Formula	Space group	Case	Method	Remark	Result
cubic BaSnO3	-	H at an interstitial site, growth conditions giving the lowest defect formation energy	r2SCAN with HSE06 band edges	-	formation energy with Fermi level at valence band top (charge 0) 1.05 eV
Ba2Nb2O7	Cmc21	La on Ba's site, site 4a at 0 0.2 0.43, in the growth that favours it most	r2SCAN with HSE06 band edges	further charges may be stable	formation energy with Fermi level in mid gap -1.52 eV
Ti4Nb4Ir	I4/mmm	-	r²SCAN	-	field gradient Vzz (Ir) 25.2 ×10²¹ V/m²; field gradient's asymmetry (Ir) 0.00; quadrupole coupling size (Ir) 497 MHz; highest NQR line (Ir) 248 MHz
MnCoPt2	P4/mmm	-	r²SCAN	-	field gradient Vzz (Pt) 14.0 ×10²¹ V/m²; field gradient's asymmetry (Pt) 0.12
Hf4VIr3	I4/mmm	-	r2SCAN + spin-orbit coupling	-	magnetic anisotropy constant 0.60 MJ/m³; magnetic anisotropy energy 0.52 meV per magnetic atom
FeRh4Zn2Si	P4/mmm	-	r2SCAN + spin-orbit coupling	-	orbital moments (spins along c, Fe) 0.060 μB; orbital moments (spins along c, Rh) 0.012 μB; orbital moments (spins along a, Fe) 0.056 μB; orbital moments (spins along a, Rh) 0.013 μB
SrYPt2	P4/mmm	-	r²SCAN	-	field gradient Vzz (Pt) -4.76 ×10²¹ V/m²; field gradient's asymmetry (Pt) 0.00
HfMnPt2	P4/mmm	-	r²SCAN	-	field gradient Vzz (Pt) -13.0 ×10²¹ V/m²; field gradient's asymmetry (Pt) 0.00
Hf3NbO	Pm-3m	neutral Nb vacancy defect, Nb-rich	r²SCAN	ends as Hf on Nb's site beside a vacancy of Hf	change of net moment 0.0 μB
LiCe5S8	I-4	-	r²SCAN	-	mean Bader charge (Li) 0.92 e; mean Bader charge (Ce) 1.87 e; mean Bader charge (S) -1.28 e
F-43m ZnS(110) on F-43m SiGe(110), fit 2	-	-	r2SCAN+rVV10 with HSE06 band edges	this method missed its lab check	conduction offset (film less substrate) 0.35 eV
Mo3Te2S4	P3m1	mobile holes (h⁺)	r2SCAN + spin-orbit coupling	The undoped crystal's own electrons and holes change the coefficient by 10 μV/K or more up to 10²⁰ per cm³ at 300 K, up to 10²¹ at 600 K and up to 10²¹ at 900 K, and the second set's often at heavier doping and lower temperature too. Those values, of which some even have their sign reversed, hang on the overlap, and on giving electrons and holes the same relaxation time. r2SCAN can close a real gap. HSE06 gives these bands no gap	highest power factor over relaxation time (300 K) 2.3 ×10¹⁰ W/(m K² s); highest power factor over relaxation time (600 K) 3.9 ×10¹⁰ W/(m K² s); highest power factor over relaxation time (900 K) 4.0 ×10¹⁰ W/(m K² s)
zinc blende MgS	-	Mn dopant on a Mg site, growth conditions giving the lowest defect formation energy	r2SCAN with HSE06 band edges	-	formation energy with Fermi level in mid gap 0.26 eV
Y3CuO6	P-1	interstitial Y	r2SCAN with HSE06 band edges	further charges may be stable	transition level below conduction band (+2/+1) 0.17 eV
SrYAgTe2S	Cmcm	-	HSE06 + spin-orbit coupling	-	undoped Seebeck coefficient with scattering by density of states (600 K) -287 μV/K
Sr2MnPdO6	R-3	-	r2SCAN + spin-orbit coupling	-	magnetic anisotropy constant 0.051 MJ/m³; magnetic anisotropy energy 0.037 meV per magnetic atom